DFT results

ZrO2 (zirconia), thin (100)-oriented layer, roughly 8 angstroms thick
functional: SCAN
ionization potential: 7.7 eV

YAlO3 (Pnma), (100) surface, 5.3 Å film
functional: PW91
ionization potential: 5.7 eV

orthorhombic MnRuP2 (Pmc21), (010) slab, 18.3 Å thick
functional: MACE-MPA-0 (machine-learned potential)
γ_surf: 2.4 J/m^2

trigonal Mg6S4SeTe (P3m1), P_S defect (site 2 of 4), 1 of 16 replaced
functional: PBEsol
a: 4.102 Å
c-axis lattice parameter: 20.41 Å
average of the 4 shortest interatomic distances from the doping site: 2.443 Å
per-atom volume change ΔV/V0: 0.301 %

zinc-blende ZnS (F-43m)
functional: PBE
εs: 10
observed: static permittivity 8.3 (sphalerite, mineral)

4H-tin disulfide (P63mc), 2D slab, 1L
functional: HSE06@PBE
electron affinity: 4.9 eV
observed: SnS2 (P-3m1): electron affinity 4.16 eV (single crystal, 300 K, slight surface contamination, possible band bending, XPS and IPES)

HfZrSe4 (R-3m)
functional: PBE
volume: 22 Å³/atom

orthorhombic PtNiGe2 (Pmc21), (010) slab, 17.9 Å thick
functional: PBEsol
density of states within about 0.2 eV of the Fermi energy: 0.456 states/eV per atom